{"formula": "Al in place of one Co atom 0.2 Å below the Al/Co-terminated CoAl(110) surface", "xc": "rev-vdW-DF2", "remark": "this method missed its lab check on pure metals", "E_f(Al_Co) vs. solid Al and FM bulk Co [eV]": -0.09, "solute segregation energy (zero at the corresponding site 4.1 Å deep, negative where this site is more stable) [eV]": -1.87}
{"formula": "Sn at an Ta site in a-Ta50Si20N30", "case": "averaged over the different sites", "xc": "RPBE on r²SCAN geometries", "remark": "not checked against measurements; a learned potential made the glass", "substitutional formation energy referenced to bulk Sn and bulk Ta [eV]": 2.47}
{"formula": "substitutional C at the Si site 3.3 Å below the Ni/Si-terminated NiSi(010) surface", "case": "unit cell with b < a < c", "xc": "r²SCAN+rVV10 on rescaled rev-vdW-DF2 geometries", "remark": "the same calculation in rev-vdW-DF2 missed its lab check on pure metals", "substitutional defect formation energy (μ_C from gaseous CH4 minus 2 H2, μ_Si from bulk solid Si) [eV]": 4.42, "solute segregation energy (zero at the corresponding site 5.0 Å deep, negative where this site is more stable) [eV]": 0.03}
{"formula": "N in place of one Cu atom in the top plane of the Cu(100) surface", "case": "N relaxes off the site", "xc": "rev-vdW-DF2", "remark": "this method missed its lab check on pure metals", "ΔE_sub (N from NH3(g) − 3/2 H2(g), Cu to Cu(s)) [eV]": 2.12, "solute segregation energy (zero at the corresponding site 5.4 Å deep, negative where this site is more stable) [eV]": -1.34}